Simulation summary

Within transition-state theory with Eckart tunneling on ωB97M-V//ωB97X-D3(BJ), the gas-phase ligand exchange IrCp(CO)2 + AlH3 → IrH(CO)2 + AlH2Cp (remark: not checked against measurements; in ωB97M-V at 300 °C it's limited by the products' separation, so only an upper bound; one step's saddle wasn't found in DFT) is found to have a log10 of the bimolecular rate constant in cm³/(molecule·s) at 100 °C (high-pressure limit) of -23.7, a log10 of the bimolecular rate constant in cm³/(molecule·s) at 200 °C (high-pressure limit) of -20.2, a log10 of the bimolecular rate constant in cm³/(molecule·s) at 300 °C (high-pressure limit) of -18.0 and a log10 of the bimolecular rate constant in cm³/(molecule·s) at 400 °C (high-pressure limit) of -17.1. the gas-phase reaction C6H5NH2 + Si(OCH3)(OSiH3)3 → Si(OH)(OSiH3)3 + C6H5NHCH3 (second reactant: a molecular model of a methoxy group; surface modeled: silica) was studied in transition-state theory with Eckart tunneling on PBE0-D3(BJ)//ωB97X-D3(BJ) (remark: not checked against measurements), where its log10 of the bimolecular rate constant in cm³/(molecule·s) at 100 °C (high-pressure limit) equals -54.0, its log10 of the bimolecular rate constant in cm³/(molecule·s) at 200 °C (high-pressure limit) equals -46.1, its log10 of the bimolecular rate constant in cm³/(molecule·s) at 300 °C (high-pressure limit) equals -40.9 and its log10 of the bimolecular rate constant in cm³/(molecule·s) at 400 °C (high-pressure limit) equals -37.3. the gas-phase reaction Ru(tmm)(CO)2 + Si(CH3)(OSiH3)3 → Ru(Si(OSiH3)3)(CH3)(tmm)(CO)2 (second reactant: a molecular model of a methyl; surface modeled: a low-k organosilicate; tmm: trimethylenemethane) was studied in transition-state theory with Eckart tunneling on PBE0-D3(BJ)//ωB97X-D3(BJ) (remark: not checked against measurements; the pair has a much lower bound form, so the molecule may stay on the site instead), where its log10 of the bimolecular rate constant in cm³/(molecule·s) at 100 °C (high-pressure limit) equals -21.6, its log10 of the bimolecular rate constant in cm³/(molecule·s) at 200 °C (high-pressure limit) equals -20.7, its log10 of the bimolecular rate constant in cm³/(molecule·s) at 300 °C (high-pressure limit) equals -20.0 and its log10 of the bimolecular rate constant in cm³/(molecule·s) at 400 °C (high-pressure limit) equals -19.5. Within transition-state theory with Eckart tunneling on ωB97M-V//ωB97X-D3(BJ), the protonolysis reaction TiF4 + HN(CH3)2 → Ti(N(CH3)2)F3 + HF in the gas phase (remark: this method missed its lab check on rates) is found to have a log10 of the bimolecular rate constant in cm³/(molecule·s) at 100 °C (high-pressure limit) of -22.8, a log10 of the bimolecular rate constant in cm³/(molecule·s) at 200 °C (high-pressure limit) of -20.8, a log10 of the bimolecular rate constant in cm³/(molecule·s) at 300 °C (high-pressure limit) of -19.6 and a log10 of the bimolecular rate constant in cm³/(molecule·s) at 400 °C (high-pressure limit) of -18.7. Within transition-state theory with Eckart tunneling on ωB97M-V//ωB97X-D3(BJ), the gas-phase ligand exchange RhCp(CO)2 + Al(CH3)3 → Rh(CH3)(CO)2 + Al(CH3)2Cp (remark: not checked against measurements; in ωB97M-V at 300 °C it's limited by the products' separation, so only an upper bound; part of the path wasn't followed, so the barrier may be higher) is found to have a log10 of the bimolecular rate constant in cm³/(molecule·s) at 100 °C (high-pressure limit) of -29.4, a log10 of the bimolecular rate constant in cm³/(molecule·s) at 200 °C (high-pressure limit) of -24.9, a log10 of the bimolecular rate constant in cm³/(molecule·s) at 300 °C (high-pressure limit) of -22.1 and a log10 of the bimolecular rate constant in cm³/(molecule·s) at 400 °C (high-pressure limit) of -20.6. Within transition-state theory with Eckart tunneling on PBE0-D3(BJ)//ωB97X-D3(BJ), the gas-phase ligand exchange NbF5 + BCl3 → NbClF4 + BCl2F (remark: not checked against measurements; overstated, as the saddle lies below the reactants) is found to have a log10 of the bimolecular rate constant in cm³/(molecule·s) at 100 °C (high-pressure limit) of -15.3, a log10 of the bimolecular rate constant in cm³/(molecule·s) at 200 °C (high-pressure limit) of -15.1, a log10 of the bimolecular rate constant in cm³/(molecule·s) at 300 °C (high-pressure limit) of -14.9 and a log10 of the bimolecular rate constant in cm³/(molecule·s) at 400 °C (high-pressure limit) of -14.8. Within transition-state theory with Eckart tunneling on ωB97M-V//ωB97X-D3(BJ), the gas-phase reaction MoOF4 + Si(NH2)4 → MoO(NHSi(NH2)3)F3 + HF (second reactant: a molecular model of an amino group; surface modeled: silicon nitride) (remark: not checked against measurements; part of the path wasn't followed, so the barrier may be higher) is found to have a log10 of the bimolecular rate constant in cm³/(molecule·s) at 100 °C (high-pressure limit) of -16.9, a log10 of the bimolecular rate constant in cm³/(molecule·s) at 200 °C (high-pressure limit) of -16.3, a log10 of the bimolecular rate constant in cm³/(molecule·s) at 300 °C (high-pressure limit) of -15.9 and a log10 of the bimolecular rate constant in cm³/(molecule·s) at 400 °C (high-pressure limit) of -15.6. Within transition-state theory with Eckart tunneling on ωB97M-V//ωB97X-D3(BJ), the gas-phase reaction MoCl5 + Si(OH)(NH2)3 → Mo(OSi(NH2)3)Cl4 + HCl (second reactant: a molecular model of a silanol on nitride; surface modeled: silicon nitride) (remark: not checked against measurements; overstated, as the saddle lies below the reactants) is found to have a log10 of the bimolecular rate constant in cm³/(molecule·s) at 100 °C (high-pressure limit) of -14.2, a log10 of the bimolecular rate constant in cm³/(molecule·s) at 200 °C (high-pressure limit) of -14.5, a log10 of the bimolecular rate constant in cm³/(molecule·s) at 300 °C (high-pressure limit) of -14.7 and a log10 of the bimolecular rate constant in cm³/(molecule·s) at 400 °C (high-pressure limit) of -14.8. Within transition-state theory with Eckart tunneling on ωB97M-V//ωB97X-D3(BJ), the gas-phase silylation reaction VOCl3 + Si2H6 → VO(SiH3)Cl2 + SiH3Cl (remark: not checked against measurements) is found to have a log10 of the bimolecular rate constant in cm³/(molecule·s) at 100 °C (high-pressure limit) of -33.7, a log10 of the bimolecular rate constant in cm³/(molecule·s) at 200 °C (high-pressure limit) of -29.7, a log10 of the bimolecular rate constant in cm³/(molecule·s) at 300 °C (high-pressure limit) of -27.0 and a log10 of the bimolecular rate constant in cm³/(molecule·s) at 400 °C (high-pressure limit) of -25.1. Within transition-state theory with Eckart tunneling on PBE0-D3(BJ)//ωB97X-D3(BJ), the gas-phase ligand exchange Pt(acac)2 + AlH(CH3)2 → PtH(acac) + Al(acac)(CH3)2 (acac: acetylacetonate) (remark: not checked against measurements; overstated, as the saddle lies below the reactants; the pair may be trapped as a complex) is found to have a log10 of the bimolecular rate constant in cm³/(molecule·s) at 100 °C (high-pressure limit) of -12.7, a log10 of the bimolecular rate constant in cm³/(molecule·s) at 200 °C (high-pressure limit) of -13.1, a log10 of the bimolecular rate constant in cm³/(molecule·s) at 300 °C (high-pressure limit) of -13.4 and a log10 of the bimolecular rate constant in cm³/(molecule·s) at 400 °C (high-pressure limit) of -13.6. the gas-phase abstraction BBr3 + SiCl3 → BBr2 + SiBrCl3 was studied in transition-state theory with Eckart tunneling on CCSD(T)//ωB97X-D3(BJ) (remark: this method's rates of abstraction were about tenfold off measurements; its basis overbinds saddles with such heavy atoms, so the barrier is probably too low), where its log10 of the bimolecular rate constant in cm³/(molecule·s) at 100 °C (high-pressure limit) equals -22.0, its log10 of the bimolecular rate constant in cm³/(molecule·s) at 200 °C (high-pressure limit) equals -20.6, its log10 of the bimolecular rate constant in cm³/(molecule·s) at 300 °C (high-pressure limit) equals -19.6 and its log10 of the bimolecular rate constant in cm³/(molecule·s) at 400 °C (high-pressure limit) equals -18.9. Within transition-state theory with Eckart tunneling on r2SCAN-D4//ωB97X-D3(BJ), the gas-phase silylation Rh(acac)(cod) + SiH4 → Rh(SiH3)(cod) + Hacac (Hacac: acetylacetone (enol), acac: acetylacetonate, cod: 1,5-cyclooctadiene) (remark: not checked against measurements) is found to have a log10 of the bimolecular rate constant in cm³/(molecule·s) at 100 °C (high-pressure limit) of -26.8, a log10 of the bimolecular rate constant in cm³/(molecule·s) at 200 °C (high-pressure limit) of -22.7, a log10 of the bimolecular rate constant in cm³/(molecule·s) at 300 °C (high-pressure limit) of -20.7 and a log10 of the bimolecular rate constant in cm³/(molecule·s) at 400 °C (high-pressure limit) of -19.4. the gas-phase conversion of HfI4 to HfClI3 via protonolysis by HCl with release of HI was studied in transition-state theory with Eckart tunneling on ωB97M-V//ωB97X-D3(BJ) (remark: this method missed its lab check on rates), where its log10 of the bimolecular rate constant in cm³/(molecule·s) at 100 °C (high-pressure limit) equals -16.8, its log10 of the bimolecular rate constant in cm³/(molecule·s) at 200 °C (high-pressure limit) equals -15.9, its log10 of the bimolecular rate constant in cm³/(molecule·s) at 300 °C (high-pressure limit) equals -15.2 and its log10 of the bimolecular rate constant in cm³/(molecule·s) at 400 °C (high-pressure limit) equals -14.7. the gas-phase reaction HfCpCl3 + SiH3OH → Hf(OSiH3)Cl3 + CpH (second reactant: a molecular model of a lone silanol, in its smallest model; surface modeled: silica) was studied in transition-state theory with Eckart tunneling on PW6B95-D3(BJ)//ωB97X-D3(BJ) (remark: not checked against measurements), where its log10 of the bimolecular rate constant in cm³/(molecule·s) at 100 °C (high-pressure limit) equals -25.2, its log10 of the bimolecular rate constant in cm³/(molecule·s) at 200 °C (high-pressure limit) equals -23.2, its log10 of the bimolecular rate constant in cm³/(molecule·s) at 300 °C (high-pressure limit) equals -21.8 and its log10 of the bimolecular rate constant in cm³/(molecule·s) at 400 °C (high-pressure limit) equals -20.8. Within transition-state theory with Eckart tunneling on r2SCAN-D4//ωB97X-D3(BJ), the homogeneous gas reaction in which Si(CH3)4 and AlCl3 swap ligands to yield SiCl(CH3)3 and Al(CH3)Cl2 (remark: not checked against measurements) is found to have a log10 of the bimolecular rate constant in cm³/(molecule·s) at 100 °C (high-pressure limit) of -29.0, a log10 of the bimolecular rate constant in cm³/(molecule·s) at 200 °C (high-pressure limit) of -25.9, a log10 of the bimolecular rate constant in cm³/(molecule·s) at 300 °C (high-pressure limit) of -23.9 and a log10 of the bimolecular rate constant in cm³/(molecule·s) at 400 °C (high-pressure limit) of -22.4. the homogeneous gas reaction in which SiF4 and SiH2Cl2 swap ligands to yield SiClF3 and SiH2ClF was studied in transition-state theory with Eckart tunneling on r2SCAN-D4//ωB97X-D3(BJ) (remark: not checked against measurements), where its log10 of the bimolecular rate constant in cm³/(molecule·s) at 100 °C (high-pressure limit) equals -35.1, its log10 of the bimolecular rate constant in cm³/(molecule·s) at 200 °C (high-pressure limit) equals -30.6, its log10 of the bimolecular rate constant in cm³/(molecule·s) at 300 °C (high-pressure limit) equals -27.7 and its log10 of the bimolecular rate constant in cm³/(molecule·s) at 400 °C (high-pressure limit) equals -25.6.